{"formula": "MnNi6Pt12", "sg": "R-3", "xc": "r2SCAN+SOC", "orbital contribution to the Mn magnetic moment with spins oriented along the c axis [Bohr magnetons]": 0.036, "orbital contribution to the Ni magnetic moment with spins oriented along the c axis [Bohr magnetons]": 0.019, "Mn orbital moment for magnetization along the a axis [Bohr magnetons]": 0.040, "Ni orbital moment for magnetization along the a axis [Bohr magnetons]": 0.030}
{"formula": "Hf2AlC MAX phase", "sg": "P63/mmc", "case": "neutral Hf vacancy, Hf-rich", "xc": "r2SCAN", "formation energy before relaxation [eV]": 6.08}
{"formula": "a-In0.1429Ga0.1429Zn0.1429O0.5714", "case": "substitutional molybdenum impurity at the indium site, mean over sites", "xc": "HSE06", "remark": "this method failed its lab check; a learned potential made the glass", "effective U for charge state +2 [eV]": 0.69, "effective U for charge state +1 [eV]": 0.70}
{"formula": "SrCaMnWO6", "sg": "F-43m", "xc": "r2SCAN+SOC", "magnetocrystalline anisotropy constant [MJ/m³]": -0.078, "MAE [meV per magnetic atom]": -0.062}
{"formula": "Sr2MgP2", "sg": "Cmc21", "xc": "HSE06+SOC", "undoped electrical conductivity over relaxation time at 900 K [×10¹⁸ per Ω m s]": 2.9e-05}
{"formula": "La2AuS4", "sg": "P21/c", "xc": "r2SCAN", "principal component of the electric field gradient at the gold site [×10²¹ V/m²]": -34.9, "EFG asymmetry parameter η at the Au site": 0.93, "Au NQCC (absolute value) [MHz]": 461, "highest pure quadrupole resonance frequency of gold [MHz]": 262}
{"formula": "CaIn2As2", "sg": "R-3m", "case": "negative charge carriers (e⁻)", "xc": "HSE06+SOC", "maximum power factor divided by relaxation time at 900 K [×10¹⁰ W/(m K² s)]": 49}
{"formula": "LiNbO2 (0001)/SrCaSn (001)", "xc": "r2SCAN+rVV10", "interfacial dipole [eV]": -1.56}
{"formula": "R3m Sb2TeSe2(0001) on P63mc CdS(0001)A", "xc": "r2SCAN+rVV10", "interfacial dipole [eV]": -0.58}
{"formula": "Ag2GaBS4", "sg": "I-4", "xc": "r2SCAN", "root-mean-square displacement of Ag along one axis at 298 K [angstrom]": 0.153, "root-mean-square displacement of Ga along one axis at 298 K [angstrom]": 0.096, "root-mean-square displacement of B along one axis at 298 K [angstrom]": 0.093, "root-mean-square displacement of S along one axis at 298 K [angstrom]": 0.102}
{"formula": "Ni2Zn", "sg": "C2/m", "xc": "r2SCAN+SOC", "magnetocrystalline anisotropy constant [MJ/m³]": 0.37, "MAE [meV per magnetic atom]": 0.051, "magnetocrystalline anisotropy field μ₀H_A [T]": 4.1, "magnetic hardness parameter κ": 3.05, "theoretical (BH)_max [kJ/m³]": 10}
{"formula": "Ca5Rh2Au2", "sg": "Cmce", "case": "197Au Mössbauer parameters", "xc": "r2SCAN", "Au quadrupole splitting [mm/s]": -0.46, "principal component of the electric field gradient at the gold site [×10²¹ V/m²]": -3.85, "EFG asymmetry parameter η at the Au site": 0.87}